Simulation summary

Formula & Space group & Case & Functional & Remark & E_core − E_core(lowest structure in r2SCAN), C/Si core average [eV/Å] \\
\hline
carborundum (SiC) & F-43m & 30-degree Shockley partial, Burgers vector 1/6⟨112⟩, line along ⟨110⟩, glide plane (111), core structure: shuffle set, without the glide set's core column, dipole array with cores 14 Å apart & HSE06 on r2SCAN geometries & the same calculation in r2SCAN missed its lab check; the cell has little or no gap, so it may not be converged; the structures' cores lie at unlike spacings & 0.930 \\